wurtzite ZnO with Ti on 4.17% of the cation sites and compensating vacancies on 4.17% of the cation sites, stress-free, one quasi-random Zn44Ti2O48 cell, single domain; LDA (remark: not checked against measurements); C11 188 GPa; C12 114 GPa; C13 102 GPa; C33 195 GPa; C44 35 GPa
wurtzite AlN with B on 8.33% of the cation sites, (0001) film at +3% biaxial strain, one quasi-random Al44B4N48 cell, single domain; PBEsol (remark: not checked against measurements); C11 338 GPa; C12 99 GPa; C13 110 GPa; C33 278 GPa; C44 126 GPa
polar orthorhombic HfO2 (space group 29) with cation-site Sc at 12.5% and compensating O vacancies on 3.12% of the O sublattice, (111) film at -2% biaxial strain, one quasi-random Hf28Sc4O62 cell, single domain, axis 1 the long one and 3 along the polarization as counted from fluorite; PBEsol (remark: not checked against measurements); C11 389 GPa; C22 399 GPa; C33 392 GPa; C23 141 GPa; C13 127 GPa; C12 165 GPa
B-doped wurtzite Al0.67Sc0.33N with B on 16.7% of cation sites, (0001) film at -1% biaxial strain, one quasi-random Al24Sc16B8N48 cell, single domain; r2SCAN (remark: not checked against measurements); C11 299 GPa; C12 159 GPa; C13 124 GPa; C33 228 GPa; C44 90 GPa
polar orthorhombic Hf0.5Zr0.5O2 (space group 29) with cation-site Mg at 6.25% and compensating O vacancies on 3.12% of the O sublattice, (111) film at 0% biaxial strain, one quasi-random Hf15Zr15Mg2O62 cell, single domain, axis 1 the long one and 3 along the polarization as counted from fluorite; LDA (remark: not checked against measurements); C11 361 GPa; C22 388 GPa; C33 391 GPa; C23 137 GPa; C13 122 GPa; C12 152 GPa
wurtzite AlN with Si on 2.08% of the cation sites and C on 2.08% of the anion sites, stress-free, one quasi-random Al47SiCN47 cell, single domain; PBEsol (remark: not checked against measurements); C11 379 GPa; C12 136 GPa; C13 106 GPa; C33 354 GPa; C44 111 GPa
La-doped wurtzite GaN with La on 16.7% of cation sites, (0001) film at +1% biaxial strain, one quasi-random Ga40La8N48 cell, single domain; r2SCAN+rVV10 (remark: not checked against measurements); C11 251 GPa; C12 116 GPa; C13 99 GPa; C33 279 GPa; C44 68 GPa
cation–anion codoped Pca2₁ ZrO2 (La on 12.5% of cation sites, F on 6.25% of anion sites), stress-free, one quasi-random Zr28La4O60F4 cell, single domain, axis 1 the long one and 3 along the polarization as counted from fluorite; LDA (remark: not checked against measurements); C11 336 GPa; C22 347 GPa; C33 358 GPa; C23 140 GPa; C13 128 GPa; C12 143 GPa
Pca2₁ ZrO2 with 6.25% Ti on the cation sites, (111) film at -3% biaxial strain, one quasi-random Zr30Ti2O64 cell, single domain, axis 1 the long one and 3 along the polarization as counted from fluorite; PBEsol (remark: not checked against measurements); C11 423 GPa; C22 384 GPa; C33 345 GPa; C23 126 GPa; C13 135 GPa; C12 183 GPa
Pca2₁ HfO2 with 6.25% Ti on the cation sites, (001) film at -2% biaxial strain, one quasi-random Hf30Ti2O64 cell, single domain, axis 1 the long one and 3 along the polarization as counted from fluorite; r2SCAN (remark: not checked against measurements); C11 458 GPa; C22 424 GPa; C33 436 GPa; C23 152 GPa; C13 134 GPa; C12 192 GPa
In-doped wurtzite AlN with In on 33.3% of cation sites, (0001) film at -2% biaxial strain, one quasi-random Al32In16N48 cell, single domain; PBEsol (remark: not checked against measurements); C11 333 GPa; C12 148 GPa; C13 107 GPa; C33 359 GPa; C44 76 GPa
wurtzite ZnO with Li on 4.17% of the cation sites and Ga on 4.17% of the cation sites, stress-free, one quasi-random Zn44Li2Ga2O48 cell, single domain; r2SCAN (remark: not checked against measurements); C11 203 GPa; C12 121 GPa; C13 105 GPa; C33 211 GPa; C44 38 GPa
silicon-doped wurtzite Al0.75Sc0.25N (18.8% of the cation sites) with 6.25% compensating cation vacancies, stress-free, one quasi-random Al24Sc12Si9N48 cell, single domain; PBEsol (remark: not checked against measurements); C11 292 GPa; C12 142 GPa; C13 111 GPa; C33 183 GPa; C44 99 GPa
La-doped wurtzite GaN with La on 8.33% of cation sites, (0001) film at -2% biaxial strain, one quasi-random Ga44La4N48 cell, single domain; PBEsol (remark: not checked against measurements); C11 310 GPa; C12 149 GPa; C13 111 GPa; C33 343 GPa; C44 70 GPa
polar orthorhombic Hf0.5Zr0.5O2 (space group 29) with cation-site Y at 6.25% and compensating O vacancies on 1.56% of the O sublattice, (001) film at +3% biaxial strain, one quasi-random Hf15Zr15Y2O63 cell, single domain, axis 1 the long one and 3 along the polarization as counted from fluorite; LDA (remark: not checked against measurements); C11 239 GPa; C22 346 GPa; C33 325 GPa; C23 105 GPa; C13 78 GPa; C12 67 GPa
w-ZnO with 2.08% S on the anion sublattice, stress-free, Zn48O47S cell, single domain; HSE06 (remark: not checked against measurements); C11 209 GPa; C12 119 GPa; C13 103 GPa; C33 217 GPa; C44 42 GPa
polar orthorhombic (Pca21) Hf0.5Zr0.5O2 with Al on 6.25% of the cation sites, Ce on 3.12% of the cation sites and compensating vacancies on 1.56% of the O sites, stress-free, one quasi-random Zr15Hf14Al2CeO63 cell, single domain, axis 1 the long one and 3 along the polarization as counted from fluorite; PBEsol (remark: not checked against measurements); C11 332 GPa; C22 367 GPa; C33 355 GPa; C23 125 GPa; C13 108 GPa; C12 137 GPa
polar orthorhombic (Pca21) HfO2 with Ce on 6.25% of the cation sites, (001) film at -1% biaxial strain, one quasi-random Hf30Ce2O64 cell, single domain, axis 1 the long one and 3 along the polarization as counted from fluorite; r2SCAN+rVV10 (remark: not checked against measurements); C11 432 GPa; C22 415 GPa; C33 414 GPa; C23 147 GPa; C13 136 GPa; C12 182 GPa
wurtzite Al0.75Sc0.25N with Zn on 12.5% of the cation sites and compensating vacancies on 4.17% of the N sites, stress-free, one quasi-random Al30Sc12Zn6N46 cell, single domain; r2SCAN+rVV10 (remark: not checked against measurements); C11 273 GPa; C12 134 GPa; C13 113 GPa; C33 200 GPa; C44 91 GPa
polar orthorhombic (Pca21) Hf0.5Zr0.5O2 with Ge on 6.25% of the cation sites, (001) film at +2% biaxial strain, one quasi-random Hf15Zr15Ge2O64 cell, single domain, axis 1 the long one and 3 along the polarization as counted from fluorite; LDA (remark: not checked against measurements); C11 256 GPa; C22 363 GPa; C33 353 GPa; C23 127 GPa; C13 87 GPa; C12 85 GPa
polar orthorhombic ZrO2 (space group 29) with cation-site Y at 6.25% and compensating O vacancies on 1.56% of the O sublattice, (111) film at -2% biaxial strain, one quasi-random Zr30Y2O63 cell, single domain, axis 1 the long one and 3 along the polarization as counted from fluorite; r2SCAN (remark: not checked against measurements); C11 381 GPa; C22 388 GPa; C33 384 GPa; C23 135 GPa; C13 130 GPa; C12 164 GPa
Sc-doped wurtzite GaN with Sc on 50% of cation sites, stress-free, one quasi-random Ga24Sc24N48 cell, single domain; r2SCAN+rVV10 (remark: not checked against measurements); C11 266 GPa; C12 151 GPa; C13 131 GPa; C33 150 GPa; C44 83 GPa
polar orthorhombic Hf0.5Zr0.5O2 (space group 29) with cation-site Gd at 6.25% and compensating O vacancies on 1.56% of the O sublattice, (001) film at +2% biaxial strain, one quasi-random Hf15Zr15Gd2O63 cell, single domain, axis 1 the long one and 3 along the polarization as counted from fluorite; LDA (remark: not checked against measurements); C11 307 GPa; C22 363 GPa; C33 338 GPa; C23 114 GPa; C13 99 GPa; C12 107 GPa
polar Pca2₁ phase of ZrO2 with 3.12 cat.% Sc and 3.12 cat.% Ta, stress-free, one quasi-random Zr30ScTaO64 cell, single domain, axis 1 the long one and 3 along the polarization as counted from fluorite; HSE06 (remark: not checked against measurements); C11 346 GPa; C22 402 GPa; C33 395 GPa; C23 129 GPa; C13 97 GPa; C12 131 GPa